## TaNiB in Pnma
DFT (r2SCAN) results
nearest-neighbour bond length d(Ni–B): 2.13 Å
nearest-neighbour bond length d(Ta–B): 2.39 Å

## RaNb2Xe5F22 in Fmmm
DFT (r2SCAN) results
nearest-neighbour bond length d(Nb–F): 1.90 Å
nearest-neighbour bond length d(Xe–F): 2.01 Å
nearest-neighbour bond length d(Ra–F): 2.83 Å

## BaSrCeCrO6 in P1
r2SCAN+U results
nearest-neighbour bond length d(Cr–O): 1.87 Å
nearest-neighbour bond length d(Ce–O): 2.19 Å
nearest-neighbour bond length d(Sr–O): 2.61 Å
nearest-neighbour bond length d(Ba–O): 2.73 Å

## MgPt7Si2 in I4/mmm
DFT (r2SCAN) results
nearest-neighbour bond length d(Pt–Si): 2.42 Å
nearest-neighbour bond length d(Mg–Pt): 2.81 Å

## Rb2NpBr6 in P4/mnc
r2SCAN+U results
nearest-neighbour bond length d(Np–Br): 2.76 Å
nearest-neighbour bond length d(Rb–Br): 3.58 Å

## V3Rh2Pt in Imma
DFT (r2SCAN) results
nearest-neighbour bond length d(V–Rh): 2.63 Å
nearest-neighbour bond length d(V–Pt): 2.67 Å

## Co5Sn7 in I4mm
DFT (r2SCAN) results
nearest-neighbour bond length d(Co–Sn): 2.50 Å

## Pd7Zn in Fm-3m
DFT (r2SCAN) results
nearest-neighbour Pd–Pd distance: 2.75 Å
nearest-neighbour bond length d(Pd–Zn): 2.75 Å

## V3WAl in P-1
DFT (r2SCAN) results
nearest-neighbour V–V distance: 2.53 Å
nearest-neighbour bond length d(V–W): 2.55 Å
nearest-neighbour bond length d(V–Al): 2.61 Å

## Cs4AgAuF in P21/m
DFT (r2SCAN) results
nearest-neighbour bond length d(Cs–F): 2.76 Å
nearest-neighbour bond length d(Cs–Au): 3.61 Å
nearest-neighbour bond length d(Cs–Ag): 3.90 Å

## Zr3Fe in Immm
DFT (r2SCAN) results
nearest-neighbour bond length d(Zr–Fe): 2.65 Å

## LuRhZn4 in F-43m
DFT (r2SCAN) results
nearest-neighbour Zn–Zn distance: 2.49 Å
nearest-neighbour bond length d(Rh–Zn): 2.94 Å
nearest-neighbour bond length d(Lu–Zn): 2.95 Å

## La2Si2O7 in C2/m
DFT (r2SCAN) results
nearest-neighbour bond length d(Si–O): 1.62 Å
nearest-neighbour bond length d(La–O): 2.41 Å

## Ca2Rh2In in P4/mbm
DFT (r2SCAN) results
nearest-neighbour Rh–Rh distance: 2.57 Å
nearest-neighbour bond length d(Rh–In): 2.71 Å
nearest-neighbour bond length d(Ca–Rh): 2.95 Å

## Sr2Ir3Sn5 in Ibam
DFT (r2SCAN) results
nearest-neighbour bond length d(Ir–Sn): 2.60 Å
nearest-neighbour bond length d(Sr–Sn): 3.24 Å

## Sc2Zr4Sn3C3 in C2/c
DFT (r2SCAN) results
nearest-neighbour bond length d(Zr–C): 2.29 Å
nearest-neighbour bond length d(Sc–C): 2.32 Å
nearest-neighbour bond length d(Sc–Sn): 3.11 Å